[r2SCAN+rVV10] C12H13N3O [P-1]: energy of formation = -0.1 eV/atom
[DFT (r2SCAN)] Zr3Fe3GaGe2 [P-62m, #189]: energy of formation = -0.5 eV/atom
[DFT (r2SCAN)] RbGeON [Pca2_1, #29]: energy of formation = -1.1 eV/atom
[DFT (r2SCAN)] NaCuSnS3 [P2_1/m, #11]: energy of formation = -0.7 eV/atom
[DFT (r2SCAN)] Hf2In3 [Fdd2, #43]: energy of formation = -0.2 eV/atom
[DFT (r2SCAN)] TaIrCu4 [F-43m]: energy of formation = -0.2 eV/atom
[r2SCAN+rVV10] Cs3Rb2NaBr6 [C2/m, #12]: energy of formation = -1.9 eV/atom
[DFT (r2SCAN)] CuZr5S10 [P1, #1]: energy of formation = -1.7 eV/atom
[r2SCAN+rVV10] AgTeSe2 [P4/mmm, #123]: energy of formation = 0.0 eV/atom
[r2SCAN+U+rVV10] K3Mo2Cl9 [P6_3/m, #176]: energy of formation = -1.7 eV/atom
[DFT (r2SCAN)] TaNbZn [Cmmm, #65]: energy of formation = 0.0 eV/atom
[r2SCAN+rVV10] La4Bi2SbP [P2/m, #10]: energy of formation = -1.4 eV/atom
[DFT (r2SCAN)] LiSr2InGe2 [Pnma, #62]: energy of formation = -0.6 eV/atom
[r2SCAN+rVV10] K3Tb2ErS6 [C2/m, #12]: energy of formation = -2.2 eV/atom
[DFT (r2SCAN)] Pd6Ga2Al [P42/mnm]: energy of formation = -0.7 eV/atom
[DFT (r2SCAN)] Rb2BaPt2(CN)8 [P4/mmm, #123]: energy of formation = -0.3 eV/atom
[r2SCAN+rVV10] Cs2EuI2Cl2 [I4/mmm, #139]: energy of formation = -2.2 eV/atom
[DFT (r2SCAN)] Ti6InSi [P-6m2, #187]: energy of formation = -0.3 eV/atom
[r2SCAN+rVV10] BSeF [C2/m, #12]: energy of formation = -1.4 eV/atom
[DFT (r2SCAN)] CaLa2Ag2Al7 [R-3m, #166]: energy of formation = -0.4 eV/atom
[DFT (r2SCAN)] Ca4GaSb [Pnma, #62]: energy of formation = -0.7 eV/atom
[DFT (r2SCAN)] NaSi2O4(OH)·H2O [Fdd2]: energy of formation = -2.2 eV/atom
[DFT (r2SCAN)] K2Hg(SeO3)2 [R-3m, #166]: energy of formation = -1.2 eV/atom
[r2SCAN+U] Li2PbNpCl8 [P-1]: energy of formation = -1.9 eV/atom